rev-vdW-DF2 predicts that the band of the O-H stretch of hydrogen-bonded OH bonded to Si (the higher in wavenumber of 2 such; one mode per cell) at the reacting site after the step Ru(chd)(CO)3 → Ru(chd)(CO)2* + CO (chd = 1,3-cyclohexadiene) on alpha-cristobalite SiO2 (101) surface carrying 4.9 × 10¹⁴ single silanols/cm² (lateral cell size 1.6 nm²) (remark: such values missed their lab check in r2SCAN+rVV10; the product may have lower forms) has a band position (harmonic approximation) of 3620 cm⁻¹.
rev-vdW-DF2 gives the band of the antisymmetric Hf-N stretch of NH2 bonded to Hf (mixed with the torsion of NH2 bonded to Al; wag of NH2 bonded to Al; one mode per cell) at the reacting site after the step N-H* + N-Hf(NH2)3* → (N)2Hf(NH2)2* + NH3 (earlier: HfCl4 binds at N-H and loses Cl as HCl, then NH3 replaces the grafted group's Cl with NH2, releasing HCl (three times)) on AlN(10-10) surface with each top-layer Al capped by one NH2 and each top-layer N by one H (lateral cell size 0.9 nm²) (remark: the product may have lower forms) a band position (harmonic approximation) of 575 cm⁻¹.
r2SCAN+rVV10 predicts that the band of the antisymmetric Ga-N stretch of NH bonded to three Ga (mixed with the Ga-N stretch of NH2 bonded to Ga; 11 modes per cell) on GaN(10-10) surface with each top-layer Ga capped by one NH2 and each top-layer N by one H (lateral cell size 1.0 nm²) (remark: less sure, as it couples to atoms that were held) has an intensity-weighted average harmonic wavenumber of 589 cm⁻¹ and a ν̃_harm with H replaced by ²H of 555 cm⁻¹.
r2SCAN+rVV10 predicts that the band of the antisymmetric C-H stretch of CH3 bonded to N (the higher in wavenumber of 2 such; one mode per cell) at the reacting site after the step SiMe3(NMe2) → SiMe3* + NMe2* on clean monoclinic ZrO2(-111) surface (lateral cell size 1.3 nm²) (remark: such values missed their lab check in r2SCAN+rVV10; the product may have lower forms) has a band position (harmonic approximation) of 3067 cm⁻¹, a 0→1 transition wavenumber (Morse oscillator estimate) of 2935 cm⁻¹ and a ν̃_harm with H replaced by ²H of 2273 cm⁻¹.
rev-vdW-DF2 predicts that the band of the Ga-O stretch of OH bonded to Ga (one mode per cell) at the reacting site after the step O-H* + O-ZnEt* → (O)2Zn* + C2H6 (earlier: ZnEt2 binds at O-H and loses Et as C2H6) on amorphous InGaZnO4 with 6.9 OH per nm² (1.2 nm² cell) (remark: such values missed their lab check in r2SCAN+rVV10; one small patch, and a learned potential made the glass; the product may have lower forms) has a band position (harmonic approximation) of 584 cm⁻¹.
r2SCAN+rVV10 gives the band of the torsion of OH bonded to Si (2 modes per cell) at the reacting site after the step O-H* + MoO2Cl2 → O-MoO2Cl* + HCl on Si0.5Ge0.5(100), with OH on each dimer's Si and H on its Ge, on alternate sides of the row (1.2 nm² cell) (remark: one random arrangement of the alloy; the product may have lower forms) an intensity-weighted average harmonic wavenumber of 426 cm⁻¹ and a ν̃_harm with H replaced by ²H of 303 cm⁻¹.
rev-vdW-DF2 predicts that the band of the bend of CH bonded to two C (the 9th highest in wavenumber of 9 such; one mode per cell) at the reacting site after the step Si-H* + SiPh(OMe)3 → Si-SiPh(OMe)2* + MeOH on H–Si(100)(2×1) with one Si–H bond per dimer atom (lateral cell size 1.2 nm²) (remark: the product may have lower forms) has a band position (harmonic approximation) of 690 cm⁻¹.
DFT-PBEsol predicts that the band of the antisymmetric Hf-O stretch of OH bonded to two Hf (mixed with the bend of OH bonded to two Hf; symmetric Hf-O stretch of OH bonded to two Hf; 3 modes per cell) at the reacting site before the step O-H* + MoO2Cl2 → O-MoO2Cl* + HCl on hydroxylated (001) face of monoclinic-phase HfO2 with bridge-bonded OH at an areal density of 7.6 nm⁻² (lateral cell size 1.1 nm²) (remark: such values missed their lab check in r2SCAN+rVV10; less sure, as it couples to atoms that were held) has an intensity-weighted average harmonic wavenumber of 501 cm⁻¹.
r2SCAN+rVV10 gives the band of the skeletal bend at CH bonded to two C and Ru (the lower in wavenumber of 2 such; 2 modes per cell) at the reacting site after the step RuCp2 → Ru(C5H5)* + C5H5* on bare W(110) surface (lateral cell size 1.1 nm²) (remark: such values missed their lab check in r2SCAN+rVV10; the product may have lower forms) an intensity-weighted average harmonic wavenumber of 589 cm⁻¹ and a ν̃_harm with H replaced by ²H of 520 cm⁻¹.
DFT-PBEsol gives the band of the umbrella of CH3 bonded to In (2 modes per cell) at the reacting site after the step InMe3 → InMe2* + Me* on Ru(0001) + 1/4 ML O (hcp hollows, 2×2) (lateral cell size 1.0 nm²) (remark: such values missed their lab check in r2SCAN+rVV10; another conformer than in r2SCAN+rVV10; the product may have lower forms) an intensity-weighted average harmonic wavenumber of 1136 cm⁻¹.
RPBE at r2SCAN's lattice predicts that the complex formed by a Si antisite on the Hf site and a Si antisite on the Hf site in zircon-type HfSiO4 (charge +2, C1 symmetry, local vibrational mode: the highest of 4 found about its light atoms, in a phonon gap) (remark: its lab check passed, but had no case like this; further local modes may be missing) has a harmonic wavenumber ν̃ of 735 cm⁻¹.
PBEsol at r2SCAN's lattice gives the complex formed by N on the O site and the La vacancy in hexagonal La2O3 [P-3m1] (charge +2, at a 4-fold site of O, C1 symmetry, local vibrational mode: the 2nd highest of 3, mainly a stretch of O-N) (remark: its lab check passed, but had no case like this) a harmonic wavenumber ν̃ of 1190 cm⁻¹.
r2SCAN+rVV10 predicts that a gain peak (mostly the antisymmetric C-H stretch of CH3 bonded to Al) in the infrared difference spectrum (after less before, reacting groups only, field normal to the surface, 20 cm-1 line width) of the step O-SiMe3* + Al2Me6 → O-Al2Me5* + SiMe4 (earlier: SiMe3(NMe2) binds at O-H and loses NMe2 as HNMe2) on hydroxylated α-Al2O3(0001), with 15.3 bridging OH per nm² (1.4 nm² cell) (remark: such values missed their lab check in r2SCAN+rVV10; the product may have lower forms) has a band position (harmonic approximation) of 3053 cm⁻¹.
HSE06 at r2SCAN's lattice gives the complex formed by S on the O site and the O vacancy in B4 ZnO (charge 0, Cs symmetry, local vibrational mode: the 3rd highest of 3, in a phonon gap) (remark: its lab check passed, but had no case like this) a harmonic wavenumber ν̃ of 348 cm⁻¹.
DFT-r2SCAN gives Li on Zn's site next to Li on Zn's site in zinc-blende ZnSe [F-43m] (charge 0, Cs symmetry, local vibrational mode: the 2nd highest of 4) a harmonic wavenumber ν̃ of 426 cm⁻¹, a harmonic frequency calculated in the 64-atom host supercell with one k-point of 422 cm⁻¹ and a harmonic vibrational wavenumber for ⁶Li replacing ⁷Li on both of the defect's Li atoms of 458 cm⁻¹.
DFT-PBEsol gives the band of the S-H stretch of SH bonded to Zn (one mode per cell) at the reacting site before the step S-H* + MoO2Cl2 → S-MoO2Cl* + HCl on (110) face of zinc-blende ZnS covered with one H2S per outermost zinc atom, with one in three molecules dissociated into SH and H (lateral cell size 1.2 nm²) a band position (harmonic approximation) of 2586 cm⁻¹.